DFT results

An In atom (bonded to 5 O; 3.84 Å from the defect) at interstitial H (charge +1; as a hydroxyl; nearest metals Zn at 2.7 Å, Zn at 2.7 Å, Zn at 2.7 Å, Zn at 3.5 Å and In at 3.8 Å) in amorphous InGaZnO4 of low density (5.24 g/cm³) was studied in LAK on r2SCAN geometries (remark: such values missed their lab check, which had only other elements; a learned potential made the glass), where its quadrupole coupling C_Q of ¹¹⁵In equals 218 MHz.
F on O's site next to a vacancy of O in alpha-quartz SiO2 (space group P3221) (charge -1, atom: F with 1 Si at 1.72 Å, part of the defect) was studied in PBEsol ΔSCF on r2SCAN geometries (remark: such values missed their lab check, which had only other elements), where its core-level F 1s binding-energy shift (relative to F on O's site at charge +1) equals -6.94 eV.
Within RPBE//rev-vdW-DF2, adsorbed H2O on Si-terminated Mo5Si3(110) (remark: the same calculation in rev-vdW-DF2 missed its lab check) is found to have an adsorption energy (negative if bound) of -0.05 eV.
Within PBEsol, the band of the rock of CH3 bonded to N (mixed with the antisymmetric deformation of CH3 bonded to N; the highest in wavenumber of 4 such; 4 modes per cell) at the reacting site after the step Hf(NMe2)4 → Hf(NMe2)3* + NMe2* on clean Ru(0001) surface (computational cell 1.0 nm² in area) (remark: not checked against measurements; the product may have lower forms) is found to have an infrared intensity (per cell, field normal to the surface) of 11 km/mol.
The reaction Cl* + H* → HCl(g) (recombinative desorption) at the two atoms of one dimer (Si-Cl and Si-H) on 2×1-reconstructed Si(001), otherwise H-terminated (slab model with a 2.36 nm² lateral cell) was studied in HSE06-D3(BJ)//r2SCAN+rVV10 (remark: r2SCAN+rVV10 missed its lab check on barriers; no saddle was found), where its activation barrier equals 3.02 eV.
Within r2SCAN+rVV10, halite-type Al0.83Sc0.17N with gallium replacing 16.7% of the host cations (relaxed lattice parameters and positions (zero stress), one Al32Sc8Ga8N48 SQS, no configurational averaging) is found to have a lattice constant a of 4.155 Å.
Within r2SCAN+rVV10//PBE0-D3(BJ), the gas-phase reaction CH3NHCH2CH2N(CH3)CH3 → CH3N(CH2)CH3 + CH3NHCH2 (remark: not checked against measurements) is found to have a reaction enthalpy at 298 K of 266.5 kJ/mol.
Within HSE06, the O_N-O_i associate in β-Si3N4 (space group #176) (charge-state-specific ground-state geometry) (remark: its two charges lie on unlike sites or axes; a charge isn't stable at this strain; not checked against measurements) is found to have a transition level above the valence band top at -2% biaxial strain in the (001) plane (-1/-3) of 5.638 eV.
Within HSE06 at r2SCAN's lattice, the C_O-Sr_Hf associate in monoclinic HfO2 (charge +4, at a 3-fold site of O, C1 symmetry, local vibrational mode: the 2nd highest of 4) (remark: its lab check passed, but had no case like this) is found to have a harmonic wavenumber of 1476 cm-1.
Within LC-ωPBE-D3(BJ)/SMD//B3LYP-D4, Si-Si scission by H2O(l) (Si model cluster: Si(SiH3)2F-SiH3) (in neat water with 3 additional explicit waters, associative route) (remark: this method missed its lab check) is found to have a Gibbs energy of the reactant complex relative to the separated reactants (25 °C) of 15.9 kJ/mol, a Gibbs energy of the intermediate relative to the separated reactants (adduct, 25 °C) of 71.7 kJ/mol, a Gibbs energy of the second transition state relative to the separated reactants (Si-Si breaks and 2 H transfers, 25 °C) of 113.8 kJ/mol and a Gibbs energy of the product complex relative to the separated reactants (25 °C) of -64.3 kJ/mol.
the gas-phase silylation Ni(acac)2 + Si2H6 → Ni(SiH3)(acac) + SiH3OC(CH3)(CHC(CH3)(O)) (acac: acetylacetonate) was studied in ωB97X-D3(BJ), where its Si-Si distance (reacting bond in the second reactant) equals 2.33 Å, its Si-Si Mayer bond order (reacting bond in the second reactant) equals 0.95 and its Hirshfeld charge on the Si at the reaction site in the second reactant equals 0.2 e.
The reaction [C5H7O2]* + HfI4 → I* + [C5H7O2]HfI3* at a full inhibitor layer of acetylacetone (enol) (bound by Hacac → C5H7O2* + ½ H2; 2.7 per nm²) on bare W(110) (1.48 nm² cell, gas at 10 Pa) was studied in transition-state theory on rev-vdW-DF2//r2SCAN+rVV10 (remark: not checked against measurements; with estimated vibrations), where its Arrhenius activation energy of the reaction from the adsorbed state (250 °C) equals 1.55 eV, its log10 of the rate constant of the reaction from the adsorbed state in s⁻¹ (250 °C) equals -2.8, its log10 of the reverse rate constant in s⁻¹ (250 °C) equals 0.4 and its log10 of the forward rate per site in s⁻¹, ignoring the reverse reaction (250 °C) equals -13.2.